Calculated properties

r2SCAN+rVV10 predicts that the Zr$_{3}$NbN$_{4}$(11$\bar{2}$0) surface (R$\bar{3}$m, No. 166) (film 8.0 angstroms in thickness) has an electronic density of states near the Fermi level (within about 0.2 eV) of 0.526 states/eV per atom.
DFT (PBEsol) predicts that neutral W on the vanadium site ($\mathrm{W_{V}}$) in V$_{6}$WGe (Pm$\bar{3}$, No. 200) (32-atom simulation cell, with respect to the elemental phases) has an E$_{f}$ of 0.3 eV.
DFT (r2SCAN) predicts that the (010) surface of Pb5SSe3Te (Cm) (8.7 Å film) has an EA of 3.4 eV.
DFT (r2SCAN) gives the TaWAu(100) surface (P4/nmm, No. 129) (film 8.2 angstroms in thickness) an electronic density of states near the Fermi level (within about 0.2 eV) of 0.667 states/eV per atom.
DFT (r2SCAN) gives the Ag$_{2}$ZnF$_{5}$(001) surface (Cmcm, No. 63) (film 5.3 angstroms in thickness) an average nearest-neighbor distance ⟨d$_{NN}$⟩ of 2.056 Å, a film thickness (nucleus to nucleus) of 2.959 Å and a shortest nearest-neighbor distance of 1.921 Å.
HSE12s gives the FrNa$_{2}$P(100) surface (Pmmn, No. 59) (film 9.9 angstroms in thickness) an EA of 2.3 eV.
DFT-LDA gives neutral interstitial Cu ($\mathrm{Cu_{i}}$) in CaCu$_{2}$Zn$_{9}$ (P6/mmm, No. 191) (36-atom simulation cell) an electronic density of states near the Fermi level (within about 0.4 eV) of 0.248 states/eV per atom.
optB86b-vdW gives VPtSe3Te (No. 6) (remark: doubtful: it includes the strain energy of another functional's geometry) a formation energy of -0.5 eV/atom.
BEEF-vdW predicts that a neutral C-site vacancy (VC) (next to 6 Nb) in HfNbCN (P3m1, No. 156) (32-atom simulation cell) has an electronic density of states near the Fermi level (within about 0.4 eV) of 0.377 states/eV per atom.
AM05 gives a substitutional Sn impurity at the Al site (SnAl) (site 2 of 2) in ScAl$_{2}$B$_{3}$N$_{6}$ (Cm, No. 8) (1 in every 6 substituted) a theoretical width of the largest electronic gap close to E$_{F}$ of 2.324 eV and a theoretical energy gap between occupied and unoccupied states of 0.000 eV.
WC gives ordered Al$_{0.25}$Ga$_{0.75}$P$_{0.5}$As$_{0.5}$ (I4/mmm, No. 139) (remark: doubtful: it includes the strain energy of another functional's geometry) a mixing enthalpy with respect to P4/mmm Al$_{2}$PAs and P4/mmm Ga$_{2}$PAs of 9.180 meV per atom.
hybrid DFT (HSE06) predicts that neutral Ag on the Ca site (AgCa) (site 1 of 2) in Ca$_{2}$YAgSe$_{4}$ (P2/m, No. 10) (32-atom simulation cell) (remark: doubtful: the k-mesh, or the interpolation on it, may be too coarse) has a theoretical width of the largest electronic gap close to E$_{F}$ of 1.370 eV.
DFT (PBEsol) predicts that Rh$_{2}$ZnPdBi$_{8}$ (I4/mmm, No. 139) has a Hill-averaged shear modulus G$_{H}$ of 25.33 GPa, a polycrystalline Young's modulus (Hill) of 68.92 GPa, a maximum zone-centre vibrational frequency of the computational cell of 131.7 1/cm, a ν$_{VRH}$ of 0.360, a polycrystalline longitudinal sound velocity of 3.225 km s⁻¹ and a polycrystalline shear wave velocity of 1.507 km s⁻¹.
DFT (PBEsol) predicts that the MoCoSi(110) surface (F$\bar{4}$3m, No. 216) (film 9.7 angstroms in thickness) has a theoretical VBM–CBM gap of 0.0 eV.
DFT (PBEsol) predicts that neutral vanadium on the Ge site in VCrMnGe (F$\bar{4}$3m, No. 216) (32-atom simulation cell, with respect to the elemental phases) (remark: doubtful) has an E$_{f}$ of -0.2 eV.
hybrid DFT (HSE06) predicts that neutral Pb on the Zr site (PbZr) (8-fold site) in Zr$_{5}$Pb$_{3}$Sb (P6$_{3}$/mcm, No. 193) (36-atom simulation cell) has an electronic density of states near the Fermi level (within about 0.4 eV) of 0.443 states/eV per atom.